Computed values

Within r²SCAN, BaLaN4 (C2) is found to have a mean distance from the Ba site to its 10 nearest neighbours of 2.885 Å.